DFT results

At the r2SCAN level, FeIrAl$_2$ [P4/mmm] shows a paramagnetic Curie–Weiss temperature of -269 K.